{"formula": "underdense amorphous InGaZnO₄ of density 5.53 g/cm³", "case": "O atom (bonded to 1 In, 1 Ga and 2 Zn; 2.46 Å from the defect) at interstitial H (charge -1; as H on metal; nearest metals Zn at 1.7 Å, In at 1.9 Å, Zn at 2.9 Å, In at 2.9 Å and In at 3.4 Å)", "xc": "DFT (r2SCAN)", "remark": "not checked against measurements; a learned potential made the glass; usually not the lowest form at this charge; without the cell's charged background, about 0.2 eV higher per unit of positive charge; with the core hole its sign may differ", "initial-state ΔBE(O 1s) vs. the O mean in the defect-free film [eV]": 0.29, "defect-induced initial-state shift in the O 1s binding energy of the same atom [eV]": -0.29}